DFT results

6-cation-layer free-standing (0001) slab of hexagonal wurtzite ZnO (P63mc), 1 each of F⁻ and H⁺ adsorbed on the positive and negative surfaces, respectively, per 2×2 cell of 36 Å²
functional: r2SCAN+rVV10
remark: not checked against measurements
mean cation Bader charge in cation layer 1 (counted from the polarization's positive face): 1.27 e
mean cation Bader charge in cation layer 2 (counted from the polarization's positive face): 1.26 e
mean cation Bader charge in cation layer 3 (counted from the polarization's positive face): 1.27 e
mean cation Bader charge in cation layer 4 (counted from the polarization's positive face): 1.27 e
mean cation Bader charge in cation layer 5 (counted from the polarization's positive face): 1.27 e
mean cation Bader charge in cation layer 6 (counted from the polarization's positive face): 1.29 e

free-standing (001)-cut membrane of rutile-structured GeO2 (P42/mnm) comprising 10 cationic layers, 2×2 slab model with a 78 Å² cross section, 4 H2O added to each of its two faces
functional: r2SCAN+rVV10
remark: not checked against measurements
mean cation Bader charge in cation layer 1 (counted from the surface, mean of both faces): 2.51 e
mean cation Bader charge in cation layer 2 (counted from the surface, mean of both faces): 2.59 e
mean cation Bader charge in cation layer 3 (counted from the surface, mean of both faces): 2.59 e
mean cation Bader charge in cation layer 4 (counted from the surface, mean of both faces): 2.59 e
mean cation Bader charge in cation layer 5 (counted from the surface, mean of both faces): 2.59 e